Simulation summary

MACE-MPA-0 (machine-learned potential) predicts that hcp nickel in #194 has a lowest zone-center optical phonon frequency (negative if imaginary) of 135.1 1/cm.

GGA-PBE gives Sr2LaNbO6 in P4/mmm a lowest zone-center optical phonon frequency (negative if imaginary) of -291.4 1/cm.

Stillinger-Weber (force field) gives a 2D sheet of WSeTe (both in-plane lattice constants changed by +2.4%) a lowest zone-center optical phonon frequency (negative if imaginary) of 130.1 1/cm.

MACE-MPA-0 (machine-learned potential) gives cadmium telluride in #181 a lowest zone-center optical phonon frequency (negative if imaginary) of 25.39 1/cm.